DFT results

[HSE06 on r²SCAN geometries] low-density a-InGaZnO₄ model with ρ = 5.53 g·cm⁻³, Zn atom (bonded to 4 O; 2.68 Å from the defect) at interstitial H (charge -1; as a hydroxyl; nearest metals Zn at 2.4 Å, Zn at 2.5 Å, Zn at 2.7 Å, In at 3.2 Å and Ga at 3.3 Å) (remark: such values missed their lab check; a learned potential made the glass; it may ionize in a larger cell; metals trap two of the electrons, and in HSE06 such forms are almost never as stable as charge +1; includes a lasting rearrangement of the glass): ⁶⁷Zn quadrupolar coupling constant C_Q = -12.4 MHz